Simulation summary

Calculations on MgNi2O3 (space group P-3m1) with r2SCAN+U yield an average phonon frequency of the Mg atoms of 347 1/cm, an average phonon frequency of the Ni atoms of 231 1/cm and an average phonon frequency of the O atoms of 432 1/cm.

With r2SCAN meta-GGA, we obtain for V$_2$Co$_2$GaSb (vanadium cobalt gallium antimonide) (space group I$\bar{4}$2d) an average phonon frequency of the V atoms of 239 1/cm, an average phonon frequency of the Co atoms of 242 1/cm, an average phonon frequency of the Ga atoms of 189 1/cm and an average phonon frequency of the Sb atoms of 171 1/cm.

With r2SCAN+U, we obtain for quadruple perovskite YCu$_3$Fe$_4$O$_{12}$ (space group Im$\bar{3}$) an average phonon frequency of the Y atoms of 126 1/cm, an average phonon frequency of the Cu atoms of 270 1/cm, an average phonon frequency of the Fe atoms of 253 1/cm and an average phonon frequency of the O atoms of 442 1/cm.

Calculations on EuMnSbF (space group P4/nmm) with r2SCAN meta-GGA yield a mean phonon frequency of 148 1/cm, a Debye temperature Θ$_D$ based on the mean phonon frequency ⟨ω⟩ of 283 K, a maximum phonon gap of 9 1/cm, a phonon zero-point energy E$_{ZP}$ of 27.4 meV per atom and an isochoric specific heat capacity (298 K) of 0.273 J g⁻¹ K⁻¹.

With r2SCAN+U, we obtain for Ba$_2$V$_3$O$_9$ (barium vanadium oxide) (space group P2$_1$) an average phonon frequency of the Ba atoms of 92 1/cm, an average phonon frequency of the V atoms of 383 1/cm and an average phonon frequency of the O atoms of 423 1/cm.

Calculations on La$_2$CuN$_2$F$_2$ (space group I4/mmm) with r2SCAN meta-GGA yield an average phonon frequency of the La atoms of 127 1/cm, an average phonon frequency of the Cu atoms of 199 1/cm, an average phonon frequency of the N atoms of 374 1/cm and an average phonon frequency of the F atoms of 235 1/cm.

With r2SCAN meta-GGA, we obtain for B1 HoN an average phonon frequency of the Ho atoms of 139 1/cm and an average phonon frequency of the N atoms of 417 1/cm.

With r2SCAN+rVV10, we obtain for Cs$_4$SrI$_6$ (cesium strontium iodide) (space group R$\bar{3}$c) an average phonon frequency of the Cs atoms of 51 1/cm, an average phonon frequency of the Sr atoms of 109 1/cm and an average phonon frequency of the I atoms of 59 1/cm.

Calculations on Cu2CdSnSe2S2 (space group Fmm2) with r2SCAN meta-GGA yield an average phonon frequency of the Cu atoms of 110 1/cm, an average phonon frequency of the Cd atoms of 97 1/cm, an average phonon frequency of the Sn atoms of 139 1/cm, an average phonon frequency of the Se atoms of 153 1/cm and an average phonon frequency of the S atoms of 252 1/cm.

Calculations on CuScTe2 (space group C2/m) with r2SCAN+rVV10 yield an average phonon frequency of the Cu atoms of 119 1/cm, an average phonon frequency of the Sc atoms of 176 1/cm and an average phonon frequency of the Te atoms of 111 1/cm.

With r2SCAN+rVV10, we obtain for BiAuO$_2$ (bismuth gold oxide) (space group P2$_1$/m) an average phonon frequency of the Bi atoms of 105 1/cm, an average phonon frequency of the Au atoms of 99 1/cm and an average phonon frequency of the O atoms of 396 1/cm.

Calculations on CaMgP$_2$O$_7$ (space group P$\bar{1}$) with r2SCAN meta-GGA yield an average phonon frequency of the Ca atoms of 199 1/cm, an average phonon frequency of the Mg atoms of 292 1/cm, an average phonon frequency of the P atoms of 651 1/cm and an average phonon frequency of the O atoms of 525 1/cm.

Calculations on Gd$_3$WO$_6$Cl$_3$ (space group P6$_3$/m) with r2SCAN meta-GGA yield an average phonon frequency of the Gd atoms of 113 1/cm, an average phonon frequency of the W atoms of 203 1/cm, an average phonon frequency of the O atoms of 456 1/cm and an average phonon frequency of the Cl atoms of 188 1/cm.

Calculations on SrCaFe(PO$_4$)$_2$ (space group P$\bar{1}$) with r2SCAN+U yield an average phonon frequency of the Sr atoms of 125 1/cm, an average phonon frequency of the Ca atoms of 235 1/cm, an average phonon frequency of the Fe atoms of 194 1/cm, an average phonon frequency of the P atoms of 637 1/cm and an average phonon frequency of the O atoms of 494 1/cm.

With r2SCAN+U, we obtain for Co$_2$Pt$_2$O$_7$ (cobalt platinum oxide) (space group Fd$\bar{3}$m) a mean phonon frequency of 371 1/cm, a Debye temperature Θ$_D$ based on the mean phonon frequency ⟨ω⟩ of 712 K, a maximum phonon gap of 111 1/cm, a phonon zero-point energy E$_{ZP}$ of 69.1 meV per atom and an isochoric specific heat capacity (298 K) of 0.333 J g⁻¹ K⁻¹.

With r2SCAN meta-GGA, we obtain for Zn4Se3S (space group P-43m) an average phonon frequency of the Zn atoms of 147 1/cm, an average phonon frequency of the Se atoms of 164 1/cm and an average phonon frequency of the S atoms of 263 1/cm.

With r2SCAN+rVV10, we obtain for CrSe$_2$ (chromium selenide) (space group P6$_3$/mmc) an average phonon frequency of the Cr atoms of 250 1/cm and an average phonon frequency of the Se atoms of 157 1/cm.

With r2SCAN meta-GGA, we obtain for ZnRh$_2$O$_4$ (zinc rhodium oxide) (space group Fd$\bar{3}$m) an average phonon frequency of the Zn atoms of 179 1/cm, an average phonon frequency of the Rh atoms of 264 1/cm and an average phonon frequency of the O atoms of 497 1/cm.

With r2SCAN+rVV10, we obtain for Rb$_2$PbPuSe$_4$ (rubidium lead plutonium selenide) (space group P2/m) an average phonon frequency of the Rb atoms of 78 1/cm, an average phonon frequency of the Pb atoms of 61 1/cm, an average phonon frequency of the Pu atoms of 92 1/cm and an average phonon frequency of the Se atoms of 117 1/cm.

Calculations on Ba3Al2Si2 (space group Immm) with r2SCAN meta-GGA yield an average phonon frequency of the Ba atoms of 76 1/cm, an average phonon frequency of the Al atoms of 229 1/cm and an average phonon frequency of the Si atoms of 201 1/cm.

Calculations on Y2In (space group P63/mmc) with r2SCAN meta-GGA yield an average phonon frequency of the Y atoms of 113 1/cm and an average phonon frequency of the In atoms of 98 1/cm.

With r2SCAN meta-GGA, we obtain for AgCuSc$_2$O$_4$ (silver copper scandium oxide) (space group P$\bar{6}$m2) an average phonon frequency of the Ag atoms of 108 1/cm, an average phonon frequency of the Cu atoms of 155 1/cm, an average phonon frequency of the Sc atoms of 273 1/cm and an average phonon frequency of the O atoms of 446 1/cm.

Calculations on MgZn2-type SmRu$_2$ with r2SCAN meta-GGA yield an average phonon frequency of the Sm atoms of 108 1/cm and an average phonon frequency of the Ru atoms of 135 1/cm.

With r2SCAN meta-GGA, we obtain for Ba$_7$Ti$_2$Nb$_4$O$_{21}$ (barium titanium niobium oxide) (space group R$\bar{3}$m) an average phonon frequency of the Ba atoms of 109 1/cm, an average phonon frequency of the Ti atoms of 321 1/cm, an average phonon frequency of the Nb atoms of 254 1/cm and an average phonon frequency of the O atoms of 394 1/cm.